Formula	Functional	Remark	Work of separation [J/m²]
Ccce AuSn4(010) on P42/m PdS(001)	r²SCAN+rVV10	this method failed a lab check: work of separation	1.60